DFT results

According to r2SCAN-D4//ωB97X-D3(BJ), the gas-phase dissociative electron attachment e⁻ + EtNH2 → C2H5 + NH2⁻ (parent molecule: ethylamine) (remark: not checked against measurements) has a thermochemical threshold energy at 0 K of 2.70 eV. At the optB88-vdW on rev-vdW-DF2 geometries level, an ordered monolayer of the phosphonic acid C12H27O3P (R-PO(OH)2 → RPO3H* + ½ H2, R = dodecyl) on W(110) (clean surface) (packing density 3.54 molecules/nm², 1 per supercell) (remark: this kind of calculation missed its lab check; such changes were mostly too negative; noisy by about 0.05 eV) shows a change in work function on coating of -2.10 eV. According to RPBE//r2SCAN+rVV10, the etch step CH3F(g) → CH3 (on 3 Cu) + F (on 3 Cu) (CH3F breaking its C-F bond) on Cu(111) at zero adsorbate coverage (0.88 nm^2 surface supercell) (remark: not checked against measurements) has an activation barrier (from the adsorbed state) of 1.47 eV, a transition-state energy (relative to the separated reactants) of 1.68 eV, a reverse barrier of 1.33 eV and an overall barrier (largest rise from any state to a later one) of 1.68 eV. According to r2SCAN on r2SCAN+rVV10 geometries, a surface O atom (bonded to Si, and to W of the adsorbate; 0.4 Å below the adsorbate-free surface's top heavy atom) beside the adsorbed product of the step O-H* + W(NtBu)2(NMe2)2 → O-W(NtBu)2(NMe2)* + HNMe2 on α-cristobalite SiO$_2$(101) slab with single (Q3) silanols at a coverage of 4.9 nm⁻² (at a coverage of 0.61/nm²) (remark: the product may have lower forms) has a Bader charge of O (ground state) of -1.44 e and a Bader charge of O (with the core hole, counting its charge) of -0.84 e. According to ωB97X-D3(BJ), the transition structure for formation of CuH and Al(CH$_3$)$_2$Cl via gas-phase ligand exchange of CuCl with AlH(CH$_3$)$_2$ (step 1 of the 2-step path with 2S+1 = 1) has a Cu-H Mayer bond order (additional bond between the two reactants) of 0.12 and a total Hirshfeld charge on the first reactant's atoms of 0.20 e. According to PBEsol ΔSCF on r2SCAN+rVV10 geometries, a Sc atom (bonded to 15 C) of gaseous tris(methylcyclopentadienyl)scandium (Sc(MeCp)3) (isolated-molecule calculation) (remark: its lab check passed, but lacked some of these elements; less sure for a transition metal in a compound) has a core-level Sc 2p3/2 binding-energy shift (relative to Sc bonded to 15 C in gaseous ScCp3) of -0.36 eV. At the r2SCAN+rVV10//rev-vdW-DF2 level, the bond scission of adsorbed O$_3$ that gives O$_2$* and O* on iridium (111) (remark: the same calculation in rev-vdW-DF2 missed its lab check; it probably has a faster way to split; no saddle, as the path falls straight to the products; the top lies below the separated reactants or products) shows an energy of the proposed path's top above the adsorbed reactant of -0.04 eV and an energy of the proposed path's top relative to the gas-phase reactant of -3.11 eV. At the HSE06 level, O vacancy decorated with 2 H atoms near the amorphous Al$_2$O$_3$/amorphous In$_3$GaZn$_2$O$_8$ interface (within non-crystalline In$_3$GaZn$_2$O$_8$, 6.7 Å from interface no. 2) (remark: one site in one model; the defect moves or rebonds away from this site; a lower structure may be missing; the passivant doesn't stay bonded at the defect; an unsure charge correction; not checked against measurements) shows a passivation reaction energy (negative if exothermic) exchanging atoms with H2 molecules (Fermi level at mid-gap of amorphous In3GaZn2O8) of -2.83 eV. At the r²SCAN level, a Zn atom (bonded to 4 O; 2.60 Å from the defect) at interstitial H (charge -1; as a hydroxyl; nearest metals In at 2.6 Å, Zn at 2.6 Å, In at 2.6 Å, Zn at 2.7 Å and In at 2.9 Å) in amorphous In-Zn-O with In:Zn = 1:1 (remark: not checked against measurements; a learned potential made the glass; it may ionize in a larger cell; metals trap two of the electrons, and in HSE06 such forms are almost never as stable as charge +1; without the cell's charged background, about 0.2 eV higher per unit of positive charge; with the core hole its sign may differ) shows an initial-state Zn 1s binding-energy shift (relative to its element's mean in the defect-free film) of 0.22 eV and an initial-state Zn 1s binding-energy shift (relative to the same atom without the defect) of -0.01 eV. According to transition-state theory on HSE06-D3(BJ)//r2SCAN+rVV10, HfCl4 adsorbed on a full inhibitor layer of bis(dimethylamino)dimethylsilane (bound by SiMe2(NMe2)2 + H* → SiC4H12N* + C2H7N; 2.3 per nm²) on hydroxylated monoclinic ZrO$_2$ ($\bar{1}$11) surface with a bridging OH density of 4.5 nm⁻² (1.33 nm² supercell, gas pressure 10 Pa) (remark: not checked against measurements; the reference layer relaxed to a lower form; with estimated vibrations) has a log10 of the equilibrium fractional coverage by the intact molecule, ignoring reactions (250 °C) of -8.8. According to detailed balance with unit sticking on r2SCAN+rVV10//rev-vdW-DF2, SiCl$_4$ adsorbed on Si-terminated t-WSi$_2$(112) (remark: the same calculation in rev-vdW-DF2 missed its lab check on binding energies) has a log10 of the desorption rate constant in s⁻¹ (200 °C) of 11.8, a log10 of the desorption rate constant in s⁻¹ (300 °C) of 12.3 and a log10 of the desorption rate constant in s⁻¹ (400 °C) of 12.7. According to HSE06 (relaxed in HSE06) + transition-state theory with r2SCAN prefactors, O-site vacancy in amorphous quaternary In–Ga–Zn–O, In:Ga:Zn = 1:3:6 (154-atom model no. 8) (remark: a learned potential made the glass; not checked against measurements) has a log10 of the defect's diffusivity in cm²/s (charge +2, at 100 °C) of -16.4, a log10 of the defect's diffusivity in cm²/s (charge +2, at 200 °C) of -13.3, a log10 of the defect's diffusivity in cm²/s (charge +2, at 300 °C) of -11.2 and a log10 of the defect's diffusivity in cm²/s (charge +2, at 400 °C) of -9.7.